Simulation summary

a freestanding ZrO2 membrane with (001) faces and 6 cation layers, derived from the polar oIII polymorph (Pca2_1) (polar c direction, ε∥ = +1.5% (biaxial), each 27 Å² cell carrying 1 extra OH⁻ on its positive surface and 1 extra H⁺ on its negative surface) was studied in one-shot HSE06 on r2SCAN+rVV10 orbitals and geometries (remark: not checked against measurements), where its surface energy (mean of both faces, relative to the equally strained crystal and free H2O at 0 K) equals 1.16 J/m², its energy relative to the bulk monoclinic (P21/c) phase without strain and free H2O at 0 K equals 419.5 meV per cation and its energy of the corresponding bulk at the same strain with respect to unstrained monoclinic (P21/c) bulk equals 86.5 meV per cation.
a freestanding Hf0.5Zr0.5O2 membrane with (111) faces and 2 cation layers, derived from the polar oIII polymorph (Pca2_1) (c-axis polarization, alternating hafnium and zirconium planes, uptake of 1 OH⁻ per 45 Å² on the positive face and as many H⁺ on the negative face) was studied in r2SCAN+rVV10 (remark: not checked against measurements), where its surface energy (mean of both faces, relative to the crystal and free H2O at 0 K) equals 1.21 J/m², its E − E_ref (ref.: bulk monoclinic P21/c with isolated H2O at 0 K) equals 895.2 meV per cation, its relative energy of the parent bulk polymorph, referenced to bulk monoclinic P21/c equals 38.7 meV per cation and its formation energy per pair of surface charges from the clean film and H2O (negative when energetically favoured) equals -1.815 eV.
Within r2SCAN+rVV10, an M-phase (P21/c) HfO2 (110) film with 8 layers of metal ions and vacuum on both sides (3 O adsorbed as peroxide per 38 Å² cell on each surface) (remark: not checked against measurements) is found to have a surface energy (mean of both faces, relative to the crystal and free O2 at 0 K) of 2.45 J/m², an E − E_ref (ref.: bulk monoclinic P21/c with isolated O2 at 0 K) of 725.1 meV per cation, an E_ads per O bound as peroxide (vs. bare film + O2, negative if favorable) of 0.436 eV, an absolute vacuum-level difference between the two surfaces of 0.01 eV and an ionization energy shift with respect to the bare film (referenced to the bulk band edge, average of both faces) of 1.80 eV.
Within HSE06 on r2SCAN+rVV10 geometries, a free-standing (100) film of 4 cation layers cut from body-centred tetragonal (P42/mnm) ZnO (Miller indices referred to a 5.5 × 5.5 × 3.3 Å cell, clean surface) (remark: not checked against measurements) is found to have a surface energy (mean of both faces) of 0.67 J/m², a total energy with respect to the bulk wurtzite structure (space group P63mc) of 236.3 meV per cation, an energy of the crystal that it was cut from relative to the bulk wurtzite (P63mc) phase of 48.9 meV per cation and an absolute vacuum-level difference between the two surfaces of 0.01 eV.
a free-standing (100) film of 6 cation layers cut from brookite (Pbca) TiO2 (indexed on a 9.2 × 5.4 × 5.1 Å cell, with 1 NH3 taken up on each face per 28 Å² cell) was studied in r2SCAN+rVV10 (remark: not checked against measurements), where its surface energy (mean of both faces, relative to the crystal and free NH3 at 0 K) equals 0.49 J/m².